Within G0W0@r2SCAN + r2SCAN+rVV10 relaxation energies, Al on the W site in 2H-WS2 in P6_3/mmc, No. 194 (remark: a charge may not be stable; a doubtful quasiparticle; not converged with the cell's size; not checked against measurements) is found to have a trap level Et − Ev (2−/3−) of 1.74 eV. Within r2SCAN+rVV10, N adatom on a freestanding 2H-MoTe2 monolayer (remark: the same atoms are lower as another defect; such values missed their lab check) is found to have an acceptor ionization energy (0/−) of 0.96 eV, a trap depth Ec − Et (0/−) of 0.22 eV and a position of the 0/-1 defect transition level relative to E_vac of -4.12 eV. S on Sn's site in free-standing monolayer SnS (puckered) was studied in r2SCAN+rVV10 + spin-orbit coupling (remark: the same atoms are lower as another defect; an unsure charge correction; such values missed their lab check), where its trap level Et − Ev (0/2−) equals 0.77 eV, its trap depth Ec − Et (0/2−) equals 1.01 eV and its position of the 0/-2 defect transition level relative to E_vac equals -4.19 eV. Within rev-vdW-DF2, a vacancy of P in free-standing monolayer phosphorene (remark: such values missed their lab check) is found to have an acceptor ionization energy (0/−) of 0.65 eV, a trap depth Ec − Et (0/−) of 0.13 eV and a position of the 0/-1 defect transition level relative to E_vac of -4.50 eV. Within HSE06, an interstitial Cr atom in tetragonal perovskite BaTiO3 (remark: the perfect host is probably unstable at 0 K; a lower state may be missing; less sure for a partly filled d or f shell; a charge may not be stable; an unsure finite-size correction; the host's gap is unsure; this method missed its lab check) is found to have a trap level Et − Ev (6+/5+) of 0.27 eV and a trap depth Ec − Et (6+/5+) of 3.10 eV. P-doped Janus 2H-MoSSe monolayer, P on the Se sublattice, free-standing was studied in dielectric-dependent range-separated hybrid r2SCAN (remark: such values missed their lab check), where its trap level Et − Ev (+/0) equals -0.04 eV, its donor ionization energy (+/0) equals 2.63 eV, its position of the +1/0 defect transition level relative to E_vac equals -6.37 eV, its acceptor ionization energy (0/−) equals 0.92 eV, its trap depth Ec − Et (0/−) equals 1.67 eV and its position of the 0/-1 defect transition level relative to E_vac equals -5.41 eV. Within HSE06, Mo on the Hf site in baddeleyite-type HfO2 (spin state with total moment 1 μB for defect charge +1 and 2 μB for defect charge 0) is found to have a trap level Et − Ev (+/0) of 2.61 eV and a donor ionization energy (+/0) of 3.11 eV. Interstitial W in zinc-blende SiGe in F-43m (an ordered alloy, in its lowest form at each charge) was studied in HSE06 (remark: not checked against measurements), where its trap level Et − Ev (+/0) equals 0.31 eV, its d(ET − EV)/dp, +1/0 level equals -15 meV/GPa and its pressure coefficient of EC − ε(+1/0) equals -2 meV/GPa. interstitial Mo in amorphous HfAl2O5 (lowest-energy site per supercell, averaged over supercells) was studied in r2SCAN+rVV10 on r2SCAN geometries (remark: not checked against measurements; a learned potential made the glass), where its trap level Et − Ev (5+/3+) equals 1.64 eV, its trap level Et − Ev (3+/2+) equals 2.69 eV and its trap level Et − Ev (2+/0) equals 3.36 eV. Within DD-RSH-CAM, Cl on the O site in paratellurite (TeO2) (remark: the host's gap may be too wide; this method missed its lab check) is found to have a trap level Et − Ev (+/−) of 3.34 eV and a trap depth Ec − Et (+/−) of 1.59 eV. Within HSE06, Nb on the Si site in 4H-SiC (at the k site of Si, total magnetic moment 0 μ_B for q = +1 and 1 μ_B for q = 0) is found to have a trap level Et − Ev (+/0) of 2.10 eV and a donor ionization energy (+/0) of 1.04 eV. Within r2SCAN, interstitial Rh in amorphous Si3N4 (lowest-energy site per supercell, averaged over supercells) (remark: not checked against measurements; a learned potential made the glass; the guest binds to a flaw of the glass in some cells) is found to have a trap level Et − Ev (2+/+) of 0.11 eV, a trap level Et − Ev (+/0) of 1.28 eV and an acceptor ionization energy (0/−) of 1.52 eV. Within DD-r2SCAN, interstitial Ga in beta-Ga2O3 (global-minimum configuration found for each charge state) (remark: not checked against measurements) is found to have a trap level Et − Ev (3+/+) of 4.39 eV, a d(ET − EV)/dp, +3/+1 level of 8 meV/GPa and a pressure coefficient of EC − ε(+3/+1) of 36 meV/GPa. Bi on the Pb site in tetragonal perovskite PbTiO3 was studied in DD-RSH-CAM (remark: spin-orbit coupling matters here, and is left out; this method missed its lab check), where its trap level Et − Ev (+/0) equals 2.81 eV and its donor ionization energy (+/0) equals 1.07 eV. An oxygen divacancy (V_{O}–V_{O}) in HfSiO4 in I4_1/amd, No. 141 (global-minimum configuration found for each charge state) was studied in HSE06 (remark: its two charges lie on unlike sites or axes; not checked against measurements), where its trap level Et − Ev (4+/2+) equals 3.35 eV. Within HSE06, Ta on the In site in InAl7N8 in Cm, No. 8 (alloy with an ordered atomic arrangement) (remark: spin-orbit coupling matters here, and is left out; less sure for a partly filled d or f shell; the host's gap may be too narrow) is found to have a trap level Et − Ev (2+/+) of 3.37 eV, a trap depth Ec − Et (2+/+) of 1.18 eV, a trap level Et − Ev (+/0) of 4.14 eV and a donor ionization energy (+/0) of 0.41 eV. Within HSE06, an interstitial H atom in bromellite (BeO) (remark: the host's gap may be too narrow) is found to have a trap level Et − Ev (+/−) of 5.50 eV and a trap depth Ec − Et (+/−) of 4.06 eV. Within r2SCAN+rVV10 with HSE06 band edges, Sr on In's site in zinc-blende InAs in F-43m (remark: spin-orbit coupling matters here, and is left out; this method missed its lab check) is found to have an acceptor ionization energy (0/−) of 0.29 eV and a trap depth Ec − Et (0/−) of 0.13 eV. Within HSE06, interstitial oxygen in amorphous InGaZnO4 (site hosting a peroxo group at net defect charge 0, with Ga–O (1.84 Å) and In–O (2.18 Å) bonds to one atom and two Zn–O bonds (1.98, 2.02 Å) to the other) (remark: a learned potential made the glass; not checked against measurements, and a related check on crystals missed; one site in one model) is found to have a trap level Et − Ev (0/2−) of 1.66 eV. Mg_ad on free-standing ML h-BN was studied in rev-vdW-DF2 (remark: such values missed their lab check), where its trap level Et − Ev (+/0) equals 0.35 eV and its position of the +1/0 defect transition level relative to E_vac equals -5.63 eV. Within HSE06, Cr on Mo's site in 3R-MoS2 in R3m (remark: less sure for a partly filled d or f shell; this method missed its lab check) is found to have an acceptor ionization energy (0/−) of 0.76 eV and a trap depth Ec − Et (0/−) of 0.58 eV. An interstitial Au atom in β-Si3N4 (global-minimum configuration found for each charge state) was studied in DD-r2SCAN (remark: not checked against measurements), where its trap level Et − Ev (+/0) equals 3.88 eV, its d(ET − EV)/dp, +1/0 level equals 4 meV/GPa and its pressure coefficient of EC − ε(+1/0) equals 10 meV/GPa. hydrogen adatom on a single layer of SnO in vacuum, with no substrate was studied in dielectric-dependent range-separated hybrid r2SCAN (remark: such values missed their lab check), where its trap level Et − Ev (+/−) equals 2.90 eV, its trap depth Ec − Et (+/−) equals 2.72 eV and its position of the +1/-1 defect transition level relative to E_vac equals -4.15 eV. B on the Mg site in MgO (global-minimum configuration found for each charge state) was studied in DD-r2SCAN (remark: not checked against measurements), where its acceptor ionization energy (0/−) equals 7.73 eV, its d(ET − EV)/dp, 0/-1 level equals 53 meV/GPa and its pressure coefficient of EC − ε(0/-1) equals 11 meV/GPa. an extra Mg atom in silicon-rich hydrogenated amorphous silicon nitride (SiN:H) with 13% H (mean over cells' lowest sites) was studied in r2SCAN (remark: not checked against measurements; the glass is a bond-switching model), where its trap level Et − Ev (2+/0) equals 0.80 eV. Within DD-RSH-CAM, Nb on Ge's site in GeSi3 in P-4m2 (an ordered alloy) (remark: less sure for a partly filled d or f shell; this method missed its lab check) is found to have a trap level Et − Ev (+/0) of 0.27 eV, a donor ionization energy (+/0) of 0.63 eV, an acceptor ionization energy (0/−) of 0.52 eV and a trap depth Ec − Et (0/−) of 0.38 eV. a single Al interstitial in silicon-rich amorphous SiN:H with 13% H content (lowest-energy site per supercell, averaged over supercells) was studied in PBEsol on r2SCAN geometries (remark: not checked against measurements; the glass is a bond-switching model; a charge between them is left out, as it didn't stay on the guest; inside a band), where its trap level Et − Ev (3+/+) equals -0.36 eV. Within DD-RSH-CAM, B on Ge's site in alpha-GeTe in R3m (remark: spin-orbit coupling matters here, and is left out; a charge may not be stable; this method missed its lab check) is found to have a trap level Et − Ev (+/0) of 0.32 eV, a donor ionization energy (+/0) of 0.23 eV, an acceptor ionization energy (0/−) of 0.47 eV and a trap depth Ec − Et (0/−) of 0.08 eV. Cr on W's site beside a vacancy of Se in free-standing monolayer 2H-WSe2 was studied in rev-vdW-DF2 (remark: its spin or shape changed in this method; such values missed their lab check), where its trap level Et − Ev (+/0) equals -0.57 eV, its donor ionization energy (+/0) equals 2.17 eV, its position of the +1/0 defect transition level relative to E_vac equals -5.88 eV, its acceptor ionization energy (0/−) equals 0.89 eV, its trap depth Ec − Et (0/−) equals 0.71 eV and its position of the 0/-1 defect transition level relative to E_vac equals -4.42 eV. P on the Hf site in HfZrO4 in Cmmm, No. 65 was studied in HSE06 (remark: the host's gap may be too narrow; this method missed its lab check), where its trap level Et − Ev (+/−) equals 3.54 eV and its trap depth Ec − Et (+/−) equals 1.78 eV. Within dielectric-dependent range-separated hybrid r2SCAN, a vacancy of S beside a vacancy of S in free-standing monolayer PdS2 (pentagonal) (remark: such values missed their lab check) is found to have a trap level Et − Ev (+/0) of 0.62 eV, a donor ionization energy (+/0) of 2.14 eV, a position of the +1/0 defect transition level relative to E_vac of -5.91 eV, an acceptor ionization energy (0/−) of 2.03 eV, a trap depth Ec − Et (0/−) of 0.73 eV and a position of the 0/-1 defect transition level relative to E_vac of -4.50 eV. intralayer interstitial Hf in free-standing monolayer HfS2 (1T phase) was studied in dielectric-dependent range-separated hybrid r2SCAN (remark: such values missed their lab check), where its trap level Et − Ev (2+/+) equals 1.78 eV, its trap depth Ec − Et (2+/+) equals 1.27 eV and its position of the +2/+1 defect transition level relative to E_vac equals -5.71 eV.